We ran vdW-DF-cx on orthorhombic InS and found that its formation energy from the elements is -0.56 eV/atom. As measured, it has a formation enthalpy of -138.1 kJ/mol (298.15 K).